Calculations on interstitial Na at the Si-core 90° Lomer dislocation in carborundum (SiC) [F-43m, cubic] (Burgers vector 1/2⟨110⟩, line along ⟨110⟩, glide plane (001), core structure: 5/7 ring, one defect per 12.3 Å of line) with HSE06 on r2SCAN geometries (remark: the same calculation in r2SCAN missed its lab check in Si; the crystal between the cell's cores is strongly sheared) yield a segregation energy to the dislocation with EF at VBM + 0.34 eV, sign chosen so that positive means attraction of 4.98 eV and a segregation energy to the dislocation with EF at VBM + 2.18 eV, sign chosen so that positive means attraction of 4.98 eV.
With r2SCAN meta-GGA, we obtain for Sn on In's site at the P core of the 30° Shockley partial in InP [F-43m] (Burgers vector 1/6⟨112⟩, line along ⟨110⟩, glide plane (111), core structure: glide set, with its core atoms paired along the line, one defect per 16.7 Å of line) (remark: this method missed its lab check in Si; only the best place tried, as it's hardly bound or is repelled; includes the potential of a charged line, which depends on the cell) a segregation energy to the dislocation for charge state +1, sign chosen so that positive means attraction of 0.02 eV.
Calculations on cobalt replacing silicon at the Shockley partial of 30° character in elemental silicon (Si) [Fd-3m, cubic] (Burgers vector 1/6⟨112⟩, line along ⟨110⟩, glide plane (111), core structure: glide set, with its core atoms paired along the line, one defect per 15.4 Å of line) with r2SCAN meta-GGA (remark: this method missed its lab check; for the charge and state that HSE06 prefers) yield a segregation energy to the dislocation with EF at VBM + 0.14 eV, sign chosen so that positive means attraction of 0.52 eV and a segregation energy to the dislocation with EF at VBM + 0.73 eV, sign chosen so that positive means attraction of 0.68 eV.
Calculations on interstitial H at the As core of the Frank partial of vacancy type in GaAs [F-43m] (Burgers vector 1/3⟨111⟩, line along ⟨110⟩, fault plane (111), lowest core structure found, one defect per 16.0 Å of line) with HSE06 on r2SCAN geometries (remark: the same calculation in r2SCAN missed its lab check in Si; the clean core has a lower form, which was corrected for; includes the potential of a charged line, which depends on the cell) yield a segregation energy to the dislocation with EF at VBM + 0.26 eV, sign chosen so that positive means attraction of 1.46 eV and a segregation energy to the dislocation with EF at VBM + 1.22 eV, sign chosen so that positive means attraction of 1.65 eV.